Computed values

compound & symmetry & system & functional & highest power factor normalised by the relaxation time at 300 K with a Seebeck coefficient of magnitude no less than 100 microvolts per K [×10¹⁰ W/(m K² s)] & highest power factor normalised by the relaxation time at 600 K with a Seebeck coefficient of magnitude no less than 100 microvolts per K [×10¹⁰ W/(m K² s)] \\
\hline
AgCu$_2$SbSe$_4$ & I$\bar{4}$2m & n-type carriers & HSE06 + SOC & 0.86 & 11 \\